Simulation summary

We ran OFR2 on ordered Hg₀.₈Zn₀.₂Te in #166 (remark: doubtful: it includes the strain energy of another functional's geometry) and found that its formation energy from the elements is -0.08 eV/atom.

We ran r²SCAN+D3(BJ) on 1T-tantalum(IV) telluride in #164 and found that its formation energy from the elements is -0.38 eV/atom.

We ran TPSS on KRuO₃ in #11 (remark: doubtful: it includes the strain energy of another functional's geometry) and found that its formation energy from the elements is -1.19 eV/atom.

We ran HSE06 on PbSnTe2 in Amm2 (remark: doubtful: it includes the strain energy of another functional's geometry) and found that its formation energy from the elements is -0.33 eV/atom.

We ran r²SCAN on MnBi₂AlO₆ in #146 and found that its formation energy from the elements is -1.92 eV/atom.

We ran LDA on Mg3TiRh4 in P4/mmm (remark: doubtful: it includes the strain energy of another functional's geometry) and found that its formation energy from the elements is -0.63 eV/atom.

We ran HSE06 on ScHf₂N₃ in #164 and found that its formation energy from the elements is -1.92 eV/atom.

When Y2S2Se in C2/m is calculated with MACE-MPA-0+D3(BJ) (machine-learned potential), the formation energy from the elements is -2.10 eV/atom.

When MnNi₆Mg in #187 is calculated with r²SCAN, the formation energy from the elements is -0.11 eV/atom.

We ran TM on calcium thiosilicate in #11 (remark: doubtful: it includes the strain energy of another functional's geometry) and found that its formation energy from the elements is -1.64 eV/atom.

When Hf3Ti3Ni4Zn2 in I4mm (I4mm order with 78% unlike pairs) is calculated with PET-OMat-S (machine-learned potential), the formation energy from the elements is -0.30 eV/atom.

We ran r²SCAN+rVV10 on BaTiAs2O8 in P-3 (remark: doubtful: it includes the strain energy of another functional's geometry) and found that its formation energy from the elements is -2.33 eV/atom.

We ran PBEsol on ordered Mg₀.₅Cd₀.₂₅Zn₀.₂₅Te in #5 and found that its formation energy from the elements is -0.60 eV/atom.

When GeSc₄Se₇ in #164 is calculated with r²SCAN+rVV10, the formation energy from the elements is -1.61 eV/atom.

We ran HSE06 on Cd₃SbCl₃ in #221 and found that its formation energy from the elements is -0.71 eV/atom.

We ran vdW-DF-cx on CaPbTe₂ in #123 and found that its formation energy from the elements is -1.08 eV/atom.

When AuPd4 in R-3m is calculated with vdW-DF3-opt2 (remark: doubtful: it includes the strain energy of another functional's geometry), the formation energy from the elements is -0.01 eV/atom.

When La₂Ni₄InSi₃ in #115 is calculated with HSE06 (remark: doubtful: it includes the strain energy of another functional's geometry), the formation energy from the elements is -0.68 eV/atom.

We ran r²SCAN on Mg₂Au₂Ga in #71 and found that its formation energy from the elements is -0.45 eV/atom.

We ran r²SCAN on ordered InAs₀.₂₅Sb₀.₇₅ in #121 and found that its formation energy from the elements is -0.27 eV/atom.

When Ag₂HfWO₆ in #146 is calculated with LDA (remark: doubtful: it includes the strain energy of another functional's geometry), the formation energy from the elements is -2.10 eV/atom.

When SrCu2Ga2 in P4/nmm is calculated with r²SCAN, the formation energy from the elements is -0.31 eV/atom.

We ran BEEF-vdW on Ag₃HfRh₈ in #156 and found that its formation energy from the elements is -0.04 eV/atom.

We ran rMS-RPBEl on CaCu₂SiSe₃Te in #8 (ordered Cm structure with 44% unlike-atom pairs) (remark: doubtful: it includes the strain energy of another functional's geometry) and found that its formation energy from the elements is -0.54 eV/atom.

When SnB₂ZrO₆ in #148 is calculated with PBEsol, the formation energy from the elements is -2.50 eV/atom.

When MgHf₃Ir₂NiIn₂ in #38 is calculated with r²SCAN, the formation energy from the elements is -0.62 eV/atom.

When MgTiPt6 in P4/mmm is calculated with HSE06 (remark: doubtful: it includes the strain energy of another functional's geometry), the formation energy from the elements is -0.90 eV/atom.

When Cr₅Al in #12 is calculated with r²SCAN, the formation energy from the elements is 0.17 eV/atom.

We ran r²SCAN on Mg₃PdGa₂Al₃ in #189 and found that its formation energy from the elements is -0.34 eV/atom.

When Cs3RbSe2 in I-42d is calculated with PBEsol, the formation energy from the elements is -1.08 eV/atom.

When ZrMoSi2C4 in P3m1 (P3m1 order with 10% unlike pairs) is calculated with PET-MAD-S 1.6 (machine-learned potential), the formation energy from the elements is 0.01 eV/atom.

When Ir₆Ge₂Si in #189 is calculated with AM05 (remark: doubtful: it includes the strain energy of another functional's geometry), the formation energy from the elements is -0.11 eV/atom.